Computed values

1. TaMnSi in P-62m: r²SCAN bulk modulus K 170 GPa
2. Ni4PdCu in No. 12: r²SCAN bulk modulus K 195 GPa
3. Ca2NiRh4B4 in No. 69: r²SCAN bulk modulus K 163 GPa
4. SrLaC4 in C2/m: r²SCAN bulk modulus K 73 GPa